- t-Hf0.5Zr0.5O2 (112) slab in vacuum (P42/nmc, 8 cation layers), orientation given for a 3.6 Å × 3.6 Å × 5.2 Å cell, alternating hafnium and zirconium planes, biaxial strain ε = +1.5%, bare surfaces: HSE06 on r²SCAN+rVV10 geometries (remark: not checked against measurements) energy of the equally strained crystal that it was cut from relative to the bulk monoclinic (P21/c) phase without strain 138.0 meV per cation
- a free-standing (100) film of 8 cation layers cut from tetragonal (P42/nmc) HfO2, indexed on a 3.6 × 3.6 × 5.2 Å cell, at -1.5% biaxial strain, bare: r²SCAN on r²SCAN+rVV10 geometries (remark: not checked against measurements) energy of the equally strained crystal that it was cut from relative to the bulk monoclinic (P21/c) phase without strain 169.8 meV per cation